First-principles data

Calculations on the Lu-C pair (Lu_Hf–C_O) in monoclinic hafnium dioxide (P21/c, no. 14) (charge 0, spin 1/2, on the O site with 3 Hf at a mean 2.08 Å, about C1 symmetry, nucleus: O with 3 Hf at 2.05 to 2.09 Å, 2.76 Å from the atom with the most spin) with r2SCAN on HSE06 geometries yield an e²qQ/h for ¹⁷O of -0.77 MHz and a spin density integrated over the atom's Voronoi cell of 0.030 electrons.

With r2SCAN on HSE06 geometries, we obtain for the F-Cl pair (F_O–Cl_O) in monoclinic zirconium oxide (P21/c, no. 14) (charge -1, spin 1/2, on the O site with 3 Zr at a mean 2.09 Å and the O site with 3 Zr at a mean 2.09 Å, about C1 symmetry, nucleus: O with 4 Zr at 2.10 to 2.29 Å, 2.1 Å from the atom with the most spin) (remark: this charge is never the stable one) an e²qQ/h for ¹⁷O of 0.41 MHz and a spin density integrated over the atom's Voronoi cell of 0.067 electrons.